ωB97M-V//ωB97X-D3(BJ) run on gaseous PtCp(OH)⁺, cation of: (cyclopentadienyl)(hydroxo)platinum finished: GS spin multiplicity = 2
ωB97X-D3(BJ) run on gaseous Y(tBu)Cl2, name: (tert-butyl)dichloroyttrium finished: ZPVE = 3.307 eV
r2SCAN-D4//ωB97X-D3(BJ) run on gaseous ZrCl3I, name: trichloroiodozirconium (remark: not checked against measurements) finished: adiabatic ionization potential = 9.77 eV, adiabatic electron affinity = 1.65 eV
HSE06 hybrid DFT run on zinc blende aluminium arsenide, point defect O(As), charge +1, O relaxed off the site finished: O–Al distance for the 3 nearest Al atoms among the neighbors of O and of its initial site = 1.93 angstrom, spring constant for stretching between oxygen and each of the 3 closest aluminum atoms adjacent to it or to its initial position = 3.1 eV/Å², d(O–Al) for the 4th closest Al atom among the neighbours of O and of its initial site = 3.65 angstrom, O–Al stretching force constant for the 4th nearest Al among the neighbors of O and of its initial site = -0.5 eV/Å²
HSE06 (partly with r2SCAN force constants) + T-matrix and Boltzmann transport run on wurtzite ZnO (P63mc), H on O's site, charge +1, no free-carrier scattering, 1e20 defects/cm³, averaged over directions (remark: the same calculation in r2SCAN missed its lab check on dopants that give free carriers; the defect's scattering is probably a little low; rough, as an atom is too loosely held to be harmonic) finished: lattice thermal conductivity at room temperature with defect scattering from force-constant changes only = 28.8 W/mK
HSE06 hybrid DFT run on Mn interstitial inside the layer of free-standing monolayer 2H-WS2 (remark: the same atoms are lower as another defect; such values missed their lab check) finished: charge-state transition level (+/0) referenced to the VBM = 1.40 eV, charge-state transition level (+/0) under the CBM = 0.97 eV, vacuum-referenced (+1/0) charge transition level = -4.72 eV, charge-state transition level (0/-) referenced to the VBM = 1.60 eV, charge-state transition level (0/-) under the CBM = 0.77 eV, vacuum-referenced (0/-1) charge transition level = -4.52 eV
ωB97X-D3(BJ) run on vapor-phase conversion of Zn(C2H5)2 and Al(CH3)3 into Zn(C2H5)(CH3) and Al(C2H5)(CH3)2 by exchange of ligands finished: first reactant's reacting Zn–C bond length = 1.96 angstrom, Mayer bond order in reactant 1 of the Zn–C bond involved in the reaction = 0.97, Zn partial charge in the first reactant (Hirshfeld scheme) = 0.48 e, d(Al–C) of the reacting bond in the second reactant = 1.96 angstrom, Mayer bond order of the reacting Al-C bond in the second reactant = 1.05, Hirshfeld atomic charge q(Al) in the second reactant = 0.59 e
HSE06-D3(BJ) on r2SCAN+rVV10 geometries run on 5-layer WSe2 with AbA BcB AbA BaB AcA stacking, sites lettered from the bottom, anions in capitals (remark: not checked against measurements) finished: electrostatic potential step Δφ across the slab (vacuum above minus below) = -44.4 mV, out-of-plane 2D polarization (positive upward) = -0.393 pC/m
RPBE//r2SCAN+rVV10 run on amorphous-phase SiO2, θ(F) = 4.1 nm⁻², reaction Si* + F* + HI(g) → SiI* + HF(g) at a top Si atom (originally bonded to 3 O and 1 F), 1.45 nm² cell (remark: not checked against measurements; one patch of a glass that a learned potential made) finished: reaction energy of the ligand's uptake = 0.73 eV
optB88-vdW//r2SCAN+rVV10 run on clean W(110), reaction HfCp(NMe2)3 → C11H22HfN3* + H* (by C-H scission; HfCp(NMe2)3 = (cyclopentadienyl)tris(dimethylamido)hafnium) at a full inhibitor layer of aniline (bound by aniline → C6H6N* + ½ H2; 2.0 per nm²), 1.48 nm² cell (remark: not checked against measurements; its electronic state is in doubt) finished: activation barrier from the adsorbed state = 0.79 eV
r2SCAN-D4//ωB97X-D3(BJ) run on gaseous Se(vinyl)2, name: divinylselenium (remark: not checked against measurements) finished: vertical ionisation energy (VIE) = 7.97 eV, adiabatic ionization potential = 7.68 eV
ωB97X-D3(BJ) run on gaseous InH2Br⁻, doublet, anion of: bromodihydridoindium finished: ZPVE = 0.302 eV
HSE06-D3(BJ)//r2SCAN+rVV10 run on AlN(0001) with θ(NH2) = 0.75 and θ(NH3) = 0.25 per top-layer Al atom, reaction N-H* + Ru(EtCp)(NC4H4) → N-Ru(NC4H4)* + EtCpH (Ru(EtCp)(NC4H4) = (ethylcyclopentadienyl)(pyrrolyl)ruthenium), 1.00 nm² cell (remark: not checked against measurements; a structure isn't fully relaxed; the polar slab has an unscreened field) finished: net reaction energy with reactants and products at infinite separation = 2.01 eV, byproduct desorption energy, E_des = 2.09 eV
LAK on r2SCAN geometries run on amorphous InGaZnO4, Zn atom (bonded to 5 O; to 4 O without the defect; 2.58 Å from the defect) at interstitial H (charge -1; as a hydroxyl; nearest metals Ga at 2.4 Å, Ga at 2.4 Å, Zn at 2.6 Å, Zn at 3.1 Å and Zn at 3.1 Å) (remark: such values missed their lab check; a learned potential made the glass; metals trap two of the electrons, and in HSE06 such forms are almost never as stable as charge +1; includes a lasting rearrangement of the glass) finished: ⁶⁷Zn NMR quadrupolar coupling parameter C_Q = 12.8 MHz
HSE06 hybrid DFT run on 4H-carborundum, point defect Si(C), on the quasi-cubic site of C, net spin 1 μB at charge +1 and 0 μB at charge 0 (remark: such values missed their lab check) finished: Franck–Condon relaxation energy in charge state +1 after a vertical transition from charge state 0 = 0.31 eV, SHR in charge state +1, from the geometry of charge state 0 = 4.3, effective phonon energy ħΩ in charge state +1, along the +1/0 configuration coordinate = 62 meV, Franck–Condon relaxation energy in charge state 0 after a vertical transition from charge state +1 = 0.37 eV, SHR in charge state 0, from the geometry of charge state +1 = 4.8, effective phonon energy ħΩ in charge state 0, along the +1/0 configuration coordinate = 71 meV
PBE0-D3(BJ)/SMD//B3LYP-D4 run on aqueous reaction in which H2O2 oxidizes the germanium cluster model GeH(GeH3)F-H at its Ge–H bond, 3 further explicit waters, etchant at 1 mol/L, multistep oxidation (remark: this method missed its lab check; in ωB97M-V/SMD it lies below a neighboring minimum, so is no barrier from that side) finished: Gibbs free energy of the first transition state (Ge-O bond formation and 2 H transfers) relative to the separated reactants at 25 °C = 59.8 kJ mol⁻¹
ωB97X-D3(BJ) run on gaseous Sn(hmds)⁻, triplet, anion of: (bis(trimethylsilyl)amido)tin finished: ZPVE = 6.219 eV
HSE06 ΔSCF on r2SCAN+rVV10 geometries run on amorphous Si3N4 with 4.3 NH2 and 4.3 NH per nm², C atom (in C2H4O; bonded to H, O and C, and to N of the surface) of reacted MeCHO (inserted into a surface Si-N bond), coverage 0.86 per nm² (remark: not checked against measurements; one small patch, and a learned potential made the glass; the surface is metastable, as it has a lower form; other products may be lower) finished: core-level C 1s binding-energy shift (relative to C bonded to H, O and C in gaseous MeCHO) = -3.01 eV
PBE0-D3(BJ) run on gaseous TaCl4I finished: r_min(Ta–Cl), centre to ligand = 2.265 angstrom, max. Ta-Cl bond length (central atom to ligand) = 2.311 angstrom, R(Ta-I), central atom-ligand = 2.639 angstrom, IAO partial charge of the central Ta atom = 1.19 e, net Bader charge on the Ta center = 2.47 e
harmonic transition-state theory on r2SCAN+rVV10//rev-vdW-DF2 run on reaction Mo((CH3)3CN)2(NH)* → Mo((CH3)3CN)2* + NH* on Mo/N-terminated β-Mo2N(001) (remark: the same calculation in rev-vdW-DF2 missed its lab check on barriers; the program warned about an electronic state) finished: log₁₀(k_−1/s⁻¹), reverse step, per site with θ = 1 for each reacting adsorbate, T = 300 °C = 0.0
r2SCAN+rVV10 run on HfI4 on amorphous Al2O3 with 7.2 OH/nm², coverage 0.90 per nm², intact (remark: one small patch, and a learned potential made the glass; the surface is metastable, as it has a lower form; a bond of the surface opens) finished: minimum I-Al distance between adsorbate I and surface Al = 2.81 angstrom, minimum Hf-O distance between adsorbate Hf and surface O = 2.16 angstrom, closest H···I hydrogen-bonding contact, surface O-H as donor = 2.56 angstrom, maximum change in Hf–I bond length upon adsorption = 0.273 angstrom
LAK on r2SCAN geometries run on non-crystalline Ga-Zn oxide of metal composition Ga:Zn = 1:5, Zn atom (neighbours O at 1.88, 1.98 and 2.04 Å; H at 1.60 Å; nearest metal Zn at 2.79 Å; 1.6 Å from the defect) at an O vacancy holding one H (charge 0; as H on metal; the missing O was bonded to 4 Zn; nearest metals Zn at 1.7 Å, Zn at 2.1 Å, Zn at 2.2 Å, Zn at 2.7 Å and Ga at 3.2 Å) (remark: not checked against measurements; a learned potential made the glass; it may ionize in a larger cell; the isotropic part lacks core polarization; this form is never the stable one in HSE06) finished: zinc-67 isotropic hyperfine constant = 68.4 MHz, smallest-magnitude ⁶⁷Zn A-tensor principal component = 65.3 MHz, principal ⁶⁷Zn HFCC (middle in magnitude) = 65.5 MHz, principal value of A(⁶⁷Zn) with the largest magnitude = 74.4 MHz
scalar-relativistic Hartree-Fock run on two-atom system of uncharged Tc and La in free space, lowest electronic state found, relative to the separate atoms (remark: not checked against measurements) finished: interaction energy at a separation of 1.4 Å = 41.97 eV, interaction energy at a separation of 1.5 Å = 26.30 eV, interaction energy at a separation of 1.6 Å = 16.51 eV, interaction energy at a separation of 1.8 Å = 6.431 eV, interaction energy at a separation of 2 Å = 2.683 eV
harmonic transition-state theory on r2SCAN+rVV10//rev-vdW-DF2 run on the reaction Ru(C2H5)* → Ru(C2H4)* + H* on Ru(0001) (remark: the same calculation in rev-vdW-DF2 missed its lab check on barriers; the barrier may be too low, as DFT didn't follow the whole path) finished: base-10 logarithm of the forward reaction rate constant in s⁻¹ at 200 °C = 11.9, base-10 logarithm of the forward reaction rate constant in s⁻¹ at 300 °C = 12.1, base-10 logarithm of the forward reaction rate constant in s⁻¹ at 400 °C = 12.2, log₁₀(k_−1/s⁻¹), reverse step, per site with θ = 1 for each reacting adsorbate, T = 300 °C = 7.8
PBE0-D3(BJ)//ωB97X-D3(BJ) run on gas-phase dissociative electron attachment e⁻ + tBuSH → CH3C(CH2)(CH3)SH⁻ (as loosely held pieces) + H, parent molecule: tert-butanethiol (remark: not checked against measurements) finished: thermochemical threshold Eth(0 K) = 2.03 eV
harmonic transition-state theory on RPBE//rev-vdW-DF2 run on reaction Ti(N(CH3)2)(Cp)* → Ti(Cp)* + N(CH3)2* on Si-terminated C54-TiSi2(111) finished: base-10 logarithm of the forward reaction rate constant in s⁻¹ at 200 °C = 10.5, base-10 logarithm of the forward reaction rate constant in s⁻¹ at 300 °C = 11.0, base-10 logarithm of the forward reaction rate constant in s⁻¹ at 400 °C = 11.3, log₁₀(k_−1/s⁻¹), reverse step, per site with θ = 1 for each reacting adsorbate, T = 300 °C = 4.7
r2SCAN meta-GGA run on amorphous Ga-Zn oxide (Ga:Zn = 1:1), H atom (neighbours Zn at 1.63 Å (which has 2 O), Zn at 1.64 Å (3 O); nearest O at 2.76 and 2.82 Å) at an O vacancy holding one H (charge 0; as H on metal; the missing O was bonded to 1 Ga and 3 Zn; nearest metals Zn at 1.7 Å, Zn at 2.0 Å, Ga at 2.2 Å, Zn at 2.7 Å and Ga at 3.3 Å) (remark: not checked against measurements; a learned potential made the glass; this form is never the stable one in HSE06) finished: isotropic hyperfine constant A_iso of ¹H = 114 MHz, principal ¹H hyperfine coupling constant of least magnitude = 112 MHz, middle eigenvalue of the ¹H hyperfine matrix (ordered by magnitude) = 113 MHz, A_max(¹H) (hyperfine principal value of largest magnitude) = 118 MHz
ωB97M-V/C-PCM//B3LYP-D4 run on aqueous-phase scission of the silicon–oxygen bond in Si(OSiH3)(OH)2-OSiH3 (a molecular model for SiO2) by HF, 3 further explicit waters, etchant at 1 mol/L, associative path (remark: this method missed its lab check; the change with temperature is unreliable) finished: common logarithm of the transition-state theory (TST) rate per bond per second in 1 molar etchant at 80 °C = 1.8
LDA on r2SCAN+rVV10 geometries run on M-phase (P21/c) ZrO2 (-111) film with 6 layers of metal ions and vacuum on both sides, bare, doped with 1 Sr for Zr and 1 O vacancy per 44 Å² cell, dopants in the middle layers (remark: not checked against measurements) finished: dopant formation energy with rock-salt SrO as source and monoclinic ZrO2 as sink = 1.470 eV per Sr, absolute change on doping in the vacuum-level difference between the two faces = 0.03 eV
ωB97M-V/SMD//B3LYP-D4 run on aqueous cleavage of the Si-Si bond of Si(OSiH3)2(SiH3)-SiH3 (a cluster model of silicon under its native oxide) by F⁻, 3 further explicit waters, etchant at 1 mol/L, associative path (remark: this method missed its lab check; rough, as its top isn't a saddle) finished: ΔG‡ at 25 °C (maximum rise in G from the reactants or any prior minimum) = 72.0 kJ mol⁻¹, common logarithm of the transition-state theory (TST) rate per bond per second in 1 molar etchant at 25 °C = 0.2, base-10 logarithm of the second-order rate constant per bond in L/(mol·s) from the Eyring equation at 25 °C and infinite dilution = 0.2
HSE06 on r2SCAN geometries run on amorphous multicomponent oxide with In, Ga and Zn cations in a mole ratio of 1:2:1, H atom (of a hydroxyl; nearest O at 0.984 and 1.70 Å; its O has Ga at 2.05 Å (which has 5 O), Ga at 2.20 Å (4 O), In at 2.40 Å (7 O)) at interstitial H (charge -1; as a hydroxyl; nearest metals Ga at 2.5 Å, Ga at 2.6 Å, Ga at 2.6 Å, Ga at 2.6 Å and In at 2.6 Å) (remark: such values missed their lab check, which had only other elements; a learned potential made the glass; metals trap two of the electrons, and in HSE06 such forms are almost never as stable as charge +1) finished: C_Q(²H) = 0.227 MHz, ηQ = 0.04
rev-vdW-DF2//r2SCAN+rVV10 run on H/GaN(0001), with the reaction site excluded from the H coverage, reaction C2H5* → C2H5(g) (desorption of a radical) at a surface Ga atom, H on three top atoms in four, a neighbouring Ga bears H, 1.05 nm² cell (remark: not checked against measurements) finished: desorption energy (E_des) = 3.18 eV